Compound; Space group; Case; Functional; Result
Co2PdBi2; #139; double counting: fixed, bands: r2scan, kelvin: 600; r2SCAN+DMFT at 600 K with a fixed double counting, paramagnetic; "DMFT bandgap E_g in the PM phase 0.0 eV; maximum persistent local magnetic moment along one axis in the paramagnetic state (DMFT) 0.96 μ_B; largest instantaneous local magnetic moment along one axis from DMFT 1.63 μ_B"
CoPd5Si3; #38; double counting: fixed, bands: pbesol, kelvin: 600; PBEsol+DMFT at 600 K with a fixed double counting, paramagnetic; "DMFT bandgap E_g in the PM phase 0.0 eV; correlation-induced mass enhancement calculated with DMFT 1.36; electronic specific heat coefficient γ per formula unit from dynamical mean-field theory 14.2 mJ/(mol K²); maximum persistent local magnetic moment along one axis in the paramagnetic state (DMFT) 0.40 μ_B; largest instantaneous local magnetic moment along one axis from DMFT 1.41 μ_B"
MnSi2; Cmce; double counting: fixed, bands: pbesol, kelvin: 600; PBEsol+DMFT at 600 K with a fixed double counting, paramagnetic; "DMFT bandgap E_g in the PM phase 0.0 eV; correlation-induced mass enhancement calculated with DMFT 2.81; electronic specific heat coefficient γ per formula unit from dynamical mean-field theory 24.2 mJ/(mol K²); maximum persistent local magnetic moment along one axis in the paramagnetic state (DMFT) 1.07 μ_B; largest instantaneous local magnetic moment along one axis from DMFT 2.04 μ_B"
VCr3MnSn; #156; double counting: fixed, bands: pbesol, kelvin: 600; PBEsol+DMFT at 600 K with a fixed double counting, paramagnetic; "DMFT bandgap E_g in the PM phase 0.0 eV; maximum persistent local magnetic moment along one axis in the paramagnetic state (DMFT) 3.16 μ_B; largest instantaneous local magnetic moment along one axis from DMFT 3.54 μ_B"